DFT results

In2CuAu6 (space group P42/mnm), (110) face, 12.5 Å slab | DFT-PBEsol | work function 4.81 eV
BeCd3Zn2Te6 (space group P1) | DD-r2SCANH | calculated widest gap near the Fermi level 2.277 eV | calculated gap between filled and empty levels 2.277 eV
Nb2Cu3O8 (space group P-1), (010) face, 4.8 Å slab | DFT-PBEsol (remark: not the ground state) | net magnetic moment 0.23 μB per atom
SrSbO2Cl (space group P21/m), (010) face, 4.2 Å slab | SCAN+rVV10 | electron affinity 3.03 eV
NiRhLaP2 (space group P4/nmm) | HISS | density of states within about 0.2 eV of the Fermi level 0.217 states/eV per atom
MoWVSnS8 (space group Cm) | HSE06+D3(BJ) | density of states within about 0.4 eV of the Fermi level 0.136 states/eV per atom | spin polarisation near the Fermi level 37.65 % | largest spin moment on one atom 1.279 μB
Ge7Si3 (space group Cm), neutral silicon on the germanium site (SiGe) (site 4 of 7), 30-atom simulation cell, Si-rich chemical potentials | SCAN (remark: doubtful: it includes the strain energy of another functional's geometry) | formation energy 0.05 eV
NpRu2Si2 (space group I4/mmm), (100) surface, 8.2 Å film | DFT (LDA) | density of states within about 0.2 eV of the Fermi level 2.282 states/eV per atom | spin polarisation near the Fermi level 73.17 %
Ga2Nb3Ta3N2 (space group Cm) | DFT-HSE06 | calculated band gap 0.00 eV
Cd5Zn3SSe7 (space group R3m), neutral Se vacancy (site 2 of 7), 48-atom cell | HSEsol | calculated widest gap near the Fermi level 1.560 eV | calculated gap between filled and empty levels 1.560 eV
BiCa2AsO6 (space group Cmc21), titanium substitutional on bismuth (TiBi), substitution level 1/4 | DFT-PBEsol | substitution energy -2.87 eV
PtRh2Sc3 (space group P4/mmm), titanium substitutional on scandium (TiSc) (next to 4 Pt and 4 Rh), doped with 3.7% titanium | DFT-r2SCAN | mean distance from the doped site to its 8 nearest neighbours 2.718 Å | change in volume per atom -0.406 %